First-principles data

[DFT (r2SCAN)] YZr2In [Cmcm]: density = 6.16 g/cm³, energy above competing phases = 41 meV/atom, cohesive energy = 4.78 eV/atom, states at Fermi level = 0.75 per eV per atom
[r2SCAN+rVV10] In4Se3S2 [P21/m]: density = 5.30 g/cm³, energy above competing phases = 58 meV/atom, cohesive energy = 3.40 eV/atom
[r2SCAN+rVV10] Cu2Ga2Te3S [C2]: density = 5.75 g/cm³, energy above competing phases = 29 meV/atom, cohesive energy = 3.49 eV/atom
[r2SCAN+rVV10] CuNb2S4 [P3m1]: density = 5.05 g/cm³, energy above competing phases = 33 meV/atom, cohesive energy = 5.39 eV/atom, states at Fermi level = 0.36 per eV per atom
[DFT (r2SCAN)] BaSrCuSi [Amm2]: density = 4.34 g/cm³, energy above competing phases = 94 meV/atom, cohesive energy = 3.36 eV/atom, states at Fermi level = 0.60 per eV per atom
[r2SCAN+rVV10] Sr2Ca2As2O [I4/mmm]: density = 4.12 g/cm³, energy above competing phases = -82 meV/atom, cohesive energy = 4.48 eV/atom
[DFT (r2SCAN)] LiHf3N4 [Pm-3m]: density = 11.26 g/cm³, energy above competing phases = 41 meV/atom, cohesive energy = 6.76 eV/atom, states at Fermi level = 0.11 per eV per atom
[DFT (r2SCAN)] Y2Zn3 [Cmmm]: density = 5.88 g/cm³, energy above competing phases = 69 meV/atom, cohesive energy = 2.89 eV/atom, states at Fermi level = 0.78 per eV per atom
[DFT (r2SCAN)] Sc2ZrN3 [C2/m]: density = 5.33 g/cm³, energy above competing phases = 1 meV/atom, cohesive energy = 6.82 eV/atom, states at Fermi level = 0.19 per eV per atom
[r2SCAN+rVV10] ScVSi [Immm]: density = 4.11 g/cm³, energy above competing phases = 39 meV/atom, cohesive energy = 5.32 eV/atom, states at Fermi level = 0.53 per eV per atom
[DFT (r2SCAN)] Pb16Zr15WO48 [P1]: density = 8.10 g/cm³, energy above competing phases = 59 meV/atom, cohesive energy = 6.07 eV/atom, states at Fermi level = 0.00 per eV per atom
[DFT (r2SCAN)] Ba3TlN [C2/m]: density = 5.77 g/cm³, energy above competing phases = -29 meV/atom, cohesive energy = 3.19 eV/atom, states at Fermi level = 0.42 per eV per atom
[r2SCAN+rVV10] ThMoSi2 [Pnma]: density = 8.41 g/cm³, energy above competing phases = -24 meV/atom, cohesive energy = 6.11 eV/atom, states at Fermi level = 0.40 per eV per atom
[DFT (r2SCAN)] Ca2GaReO6 [P21/c]: density = 6.37 g/cm³, energy above competing phases = 29 meV/atom, cohesive energy = 5.63 eV/atom, states at Fermi level = 0.07 per eV per atom
[DFT (r2SCAN)] RbNa3Ag8 [P3m1]: density = 6.38 g/cm³, energy above competing phases = 49 meV/atom, cohesive energy = 2.25 eV/atom, states at Fermi level = 0.28 per eV per atom
[DFT (r2SCAN)] BaMgO2 [P3121]: density = 4.74 g/cm³, energy above competing phases = 56 meV/atom, cohesive energy = 5.17 eV/atom